## Al(CH3)3Cl adsorbed on Al/Cu-terminated θ-CuAl2(101)
rev-vdW-DF2 results
shortest Cl-Al distance (adsorbate Cl, surface Al): 2.27 angstrom
maximum Al–C bond distance in the adsorbate: 2.02 angstrom
length of the Al–Cl bond in the adsorbed state: 2.55 angstrom